DFT results

compound	space group	system	method	remark	result
rhombohedral Bi3Se4	R-3m	point defect V_Se× (6-fold site), 28-atom cell	r2SCAN+D3(BJ)	doubtful	DOS near EF (about ±0.4 eV) 0.069 states/eV per atom
HfGe2	Cmcm	Bi substituting for Ge (6-fold site), 5% Bi	optB86b-vdW	-	DOS near EF (about ±0.4 eV) 0.323 states/eV per atom
monoclinic Mo4SOSe3Te3	Pm	-	rev-vdW-DF2	-	DOS near EF (about ±0.4 eV) 0.327 states/eV per atom; enthalpy of mixing ΔH_mix from the Pm end members Mo4S2Se3Te3 and Mo4O2Se3Te3 4.355 meV atom⁻¹
orthorhombic NbTi3O8	Cmmm	point defect H_i×, 24-atom cell	optB88-vdW	-	DOS near EF (about ±0.4 eV) 0.399 states/eV per atom